First-principles data

chalcopyrite SnBeAs2(102) slab / r2SCAN / surface energy σ: 0.9 J m⁻²
zinc-blende HgSe [F-43m], (211) surface / r2SCAN+rVV10 / surface energy σ: 0.3 J m⁻²
SnLa2Se5(041) slab [#55] / r2SCAN+rVV10 / surface energy σ: 0.7 J m⁻²
Cd2GeO4(10-10) slab [#148] / r2SCAN / surface energy σ: 0.9 J m⁻²
GaLa2N3(100) slab [#15] / r2SCAN+rVV10 / surface energy σ: 1.4 J m⁻²
Pd2Se(211) slab [#62] / r2SCAN / surface energy σ: 0.6 J m⁻²
GaMnV6(11-20) slab [#166] / r2SCAN / surface energy σ: 2.4 J m⁻²
Y2TlPb3 [Amm2], (115) surface / r2SCAN / surface energy σ: 0.7 J m⁻²
MgCrTiP3O12(01-12) slab [#161] / r2SCAN+U / surface energy σ: 0.9 J m⁻²
Sn4Zr3Er2(30-2) slab [#14] / r2SCAN / surface energy σ: 1.4 J m⁻²
ordered W0.75Mo0.25Se2(10-16) slab [#187] / r2SCAN+rVV10 (remark: may be polar) / surface energy σ: 1.2 J m⁻²
IrGe [Pnma], (010) surface / r2SCAN / surface energy σ: 1.7 J m⁻²
Ta5Nb2 [I4/mmm], (112) surface / r2SCAN / surface energy σ: 2.7 J m⁻²
SnNi2Gd(111) slab [#225] / r2SCAN / surface energy σ: 1.2 J m⁻²
GeC6As2H18Cl4(10-2) slab [#14] / r2SCAN+rVV10 / surface energy σ: 0.1 J m⁻²
Sr7CdAl12O24Se2 [R3m], (01-12) surface / r2SCAN / surface energy σ: 1.2 J m⁻²
Cu5S4(01-11) slab [#156] / r2SCAN / surface energy σ: 0.3 J m⁻²
ZnCu2Zr(111) slab [#225] / r2SCAN / surface energy σ: 1.9 J m⁻²
ordered CdSe0.25S0.75(010) slab [#31] / r2SCAN+rVV10 / surface energy σ: 0.5 J m⁻²
ordered BeCdGe2Sb0.125P3.875(10-1) slab [#1] / r2SCAN (remark: may be polar) / surface energy σ: 0.9 J m⁻²
InZr3N2 [P63/mmc], (10-10) surface / PBEsol / surface energy σ: 1.7 J m⁻²
RuTiCa2O6(001) slab [#14] / r2SCAN / surface energy σ: 1.4 J m⁻²
Ni2La3Si3(041) slab [#63], ISPIN = 1 / r2SCAN / surface energy σ: 1.1 J m⁻²
Co6Ge2Si [Amm2], (120) surface / r2SCAN / surface energy σ: 1.6 J m⁻²